formula & space group & system & theory & result \\
\hline
rhombohedral Li$_2$NbO$_6$Ta & R$\bar{3}$, rhombohedral & +0.8% equibiaxial strain in (0001) & DFT (PBEsol) & a 5.207 Å; lattice parameter c 13.65 Å; density ρ 5.965 g/cc; mean nearest-neighbour distance 1.989 Å; shortest Li–neighbor distance in the first coordination shell 2.014 Å; longest center-to-vertex distance in the Li coordination polyhedron 2.014 Å \\
tetragonal Al$_2$AsP & P$\bar{4}$m2, tetragonal & - & GFN1-xTB (tight binding) & elastic constant C$_{44}$ 43.21 GPa; Poisson's ratio from the Hill-averaged bulk and shear moduli 0.294; empirical Vickers hardness estimate 4.962 GPa; polycrystalline longitudinal sound velocity 6.038 km/s; aggregate shear-wave velocity V$_S$ 3.263 km/s; elastic Debye temperature θ$_D$ 389.9 K \\